| Compound | Symmetry | Case | Functional | Surface energy [J/m²] |
|---|---|---|---|---|
| trigonal intermetallic TaNbW4 (11-20) | P-3m1 | 6.8 Å thick | GGA-PBEsol | 3.37 |